DFT results

Q: What does r²SCAN give for hexagonal KNaTe (P6<sub>3</sub>mc, #186) (remark: without LO-TO splitting)?
A: The highest zone-center phonon frequency is 173 cm⁻¹.

Q: What does r²SCAN give for celsian (BaAl<sub>2</sub>Si<sub>2</sub>O<sub>8</sub>) (remark: without LO-TO splitting)?
A: The highest zone-center phonon frequency is 1103 cm⁻¹.

Q: What does r²SCAN give for triclinic NaTbSi<sub>2</sub>O<sub>6</sub> (P-1, #2) (remark: without LO-TO splitting)?
A: The highest zone-center phonon frequency is 1109 cm⁻¹.

Task: estimate the r2SCAN+rVV10 result for monoclinic KIBrCl (C2/m, #12) (remark: without LO-TO splitting).
Answer: highest zone-center phonon frequency 210 cm⁻¹